Computed values

trigonal C3 Ge1 Si4 (P3m1) was studied in DFT-PBE (remark: doubtful: it includes the strain energy of another functional's geometry), where its mixing energy relative to SiC and SiGe in the P63mc structure equals 238.5 meV per atom.